Simulation summary

Compound	System	Theory	Remark	Result
4H-SiC(0001), with one H on each top Si atom	reaction Si-H* + Hf(NMe2)4 → Si-NMe2* + HfH(NMe2)3 (Hf(NMe2)4 = tetrakis(dimethylamido)hafnium), 0.98 nm² cell	rev-vdW-DF2//r2SCAN+rVV10	not checked against measurements; on the hexagonally stacked one of this polytype's two terraces; the gaseous product is hardly bound there	ΔE, separated reactants → adsorbed products 1.41 eV
the reaction CHOH* → CH* + OH* on Co/Si-terminated CoSi(100)	-	optB88-vdW//rev-vdW-DF2	not checked against measurements	reaction energy at infinite separation of the adsorbed species -1.06 eV